Calculated properties

[GGA-PBEsol] CrMn2Te3 (P-1), Bi substituting for Cr, 1 in 4: D(E) averaged from about 0.4 eV below to about 0.4 eV above EF = 0.522 states/eV per atom, spin polarization near the Fermi level = -45.48 %, total spin moment ms of the cell = 6.616 μ_B, highest spin moment of any atom = 3.901 μ_B
[GGA-PBE] CuAu-ordered AlAs2In, neutral interstitial arsenic (As_i), 32-atom supercell: maximum change in position of a host atom = 1.335 angstrom
[revPBE] Ag, film with its surfaces parallel to the (001) planes, ~12 Å thick: D(E) averaged from about 0.2 eV below to about 0.2 eV above EF = 0.252 states/eV per atom
[PET-OMat-S+D3(BJ) (machine-learned potential)] GaIn3Se2Te2 (No. 8): wavenumber of the lowest-lying optical phonon at the Brillouin zone centre (negative if imaginary) = 35.23 cm-1
[GGA-PBE] CoNiB (Fmmm): ΔHf = -0.26 eV per atom
[GGA-PBE] CoFe3Ni3Pt5 (No. 10): D(E) averaged from about 0.4 eV below to about 0.4 eV above EF = 0.842 states/eV per atom, spin polarization near the Fermi level = -44.95 %, highest spin moment of any atom = 3.180 μ_B
[GGA-PBEsol] CaCu2Pt3 (No. 65): ΔHf = -0.42 eV per atom
[GGA-PBEsol] SnGe3S2Se6, sheet: ΔHf = -0.19 eV per atom
[GGA-PBE] Al5GaIn3N9 (No. 157), intermediate pair configuration: calculated width of the largest electronic gap close to EF = 0.572 eV, calculated energy gap between occupied and unoccupied states = 0.572 eV
[LDA] GeO6Si2 (No. 5), gallium dopant on a germanium site (GaGe), 1 out of 4: total spin moment ms of the cell = 1 μ_B, highest spin moment of any atom = 0.128 μ_B
[GGA-PBEsol] AuIn4 (No. 68): D(E) averaged from about 0.2 eV below to about 0.2 eV above EF = 0.380 states/eV per atom
[GGA-PBEsol] AgSe (F-43m), (110) surface, 6.2 Å film: vacuum work function = 5.74 eV
[r²SCAN] Ga3N2P (No. 156), silicon dopant on a gallium site (SiGa) (site 3 of 6), 1 out of 18: D(E) averaged from about 0.4 eV below to about 0.4 eV above EF = 0.099 states/eV per atom
[LAK] Be2MgO5Zn2 (No. 8) (remark: doubtful: it includes the strain energy of another functional's geometry): Be2Zn3O5–Be2Mg3O5 mixing energy (Imm2 endmembers as reference) = -2.591 meV/atom
[PET-OMat-S (machine-learned potential)] CoCu (No. 12): average volume per atom = 11.3 Å^3/atom
[GGA-PBEsol] ZrLi (P4/nmm), (100) surface, 9.0 Å film: mean distance to the closest neighbouring atom = 2.930 angstrom, height difference between the highest and lowest nuclei in the film = 8.865 angstrom, min. internuclear distance = 2.875 angstrom